We ran MACE-MPA-0+D3(BJ) (machine-learned potential) on InAlO3 in R3c, no. 161 and found that its Hill shear modulus is 95.71 GPa, its VRH Young's modulus is 242.5 GPa, its elastic stiffness coefficient c11 is 360.5 GPa, its elastic stiffness coefficient c12 is 156.6 GPa, its elastic stiffness coefficient c13 is 90.44 GPa and its elastic stiffness coefficient c33 is 228.7 GPa.
We ran PET-OMAD-S (machine-learned potential) on ordered Sn0.625Si0.375 in P-43m, no. 215 and found that its Hill shear modulus is 23.90 GPa, its VRH Young's modulus is 62.06 GPa, its elastic stiffness coefficient c11 is 73.16 GPa, its elastic stiffness coefficient c12 is 40.43 GPa, its elastic stiffness coefficient c44 is 30.80 GPa and its isotropic Poisson ratio (VRH) is 0.298.
When BaPbHf2O6 in P4/mmm, no. 123 is calculated with PBEsol, the Hill shear modulus is 95.54 GPa, the VRH Young's modulus is 242.0 GPa, the elastic stiffness coefficient c11 is 340.0 GPa, the elastic stiffness coefficient c12 is 90.75 GPa and the elastic stiffness coefficient c13 is 86.96 GPa.
When 4H-germanium in P63/mmc, no. 194 (P63/mmc starting geometry) is calculated with PBEsol, the Hill shear modulus is 44.12 GPa, the VRH Young's modulus is 108.0 GPa, the elastic stiffness coefficient c11 is 129.4 GPa, the elastic stiffness coefficient c12 is 35.65 GPa, the elastic stiffness coefficient c13 is 29.62 GPa and the elastic stiffness coefficient c44 is 37.71 GPa. In the lab, Ge (Fd-3m) shows a shear modulus of 54.8 GPa and a Young's modulus of 128 GPa.
We ran PBE on GeSiO3 in Pm-3m and found that its Hill shear modulus is 127.9 GPa, its VRH Young's modulus is 321.7 GPa, its elastic stiffness coefficient c11 is 317.5 GPa, its elastic stiffness coefficient c12 is 172.4 GPa and its elastic stiffness coefficient c44 is 187.0 GPa.
We ran MACE-MPA-0 (machine-learned potential) on WHf3O8 in C2/m and found that its Hill shear modulus is 78.38 GPa, its VRH Young's modulus is 208.7 GPa, its isotropic Poisson ratio (VRH) is 0.331, its aggregate compressional wave velocity VP is 5.800 km s⁻¹, its speed of sound (shear waves, polycrystal) is 2.913 km s⁻¹ and its θD from elastic constants is 417.0 K.
We ran GFN1-xTB (tight binding) on ScGa3O6 in R3, no. 146 and found that its Hill shear modulus is 44.20 GPa, its VRH Young's modulus is 118.8 GPa, its elastic stiffness coefficient c11 is 223.8 GPa, its elastic stiffness coefficient c12 is 104.7 GPa, its elastic stiffness coefficient c13 is 70.00 GPa and its elastic stiffness coefficient c33 is 209.8 GPa.
We ran MACE-MPA-0 (machine-learned potential) on CsNaI2 in P-3m1 and found that its Hill shear modulus is 5.17 GPa, its VRH Young's modulus is 13.41 GPa, its elastic stiffness coefficient c11 is 16.88 GPa, its elastic stiffness coefficient c12 is 7.38 GPa, its elastic stiffness coefficient c13 is 6.58 GPa and its elastic stiffness coefficient c33 is 24.72 GPa.
We ran PBEsol on In4NPAs2 in Cm, no. 8 (remark: doubtful) and found that its Hill shear modulus is 25.76 GPa, its VRH Young's modulus is 68.51 GPa, its isotropic Poisson ratio (VRH) is 0.330, its HV (empirical estimate) is 3.890 GPa, its aggregate compressional wave velocity VP is 4.220 km s⁻¹ and its speed of sound (shear waves, polycrystal) is 2.127 km s⁻¹.
When AlAs (aluminum arsenide) is calculated with r2SCAN, the Hill shear modulus is 44.68 GPa, the VRH Young's modulus is 112.2 GPa, the elastic stiffness coefficient c11 is 117.0 GPa, the elastic stiffness coefficient c12 is 56.15 GPa and the elastic stiffness coefficient c44 is 57.79 GPa. As measured, it has a shear modulus of 44 GPa, a Young's modulus of 116 GPa, a C11 of 119.9 GPa (zincblende), a C12 of 57 GPa (zincblende, 298 K) and a C44 of 59 GPa.
When Na2NiAs2 in Cmcm, no. 63 is calculated with MACE-MPA-0 (machine-learned potential), the Hill shear modulus is 13.92 GPa, the VRH Young's modulus is 36.00 GPa, the isotropic Poisson ratio (VRH) is 0.293, the aggregate compressional wave velocity VP is 3.525 km s⁻¹, the speed of sound (shear waves, polycrystal) is 1.908 km s⁻¹ and the θD from elastic constants is 225.9 K.
When CsGeI3 in R3m is calculated with PBEsol, the Hill shear modulus is 8.96 GPa, the VRH Young's modulus is 22.63 GPa, the elastic stiffness coefficient c11 is 32.97 GPa, the elastic stiffness coefficient c12 is 10.42 GPa and the elastic stiffness coefficient c13 is 9.61 GPa.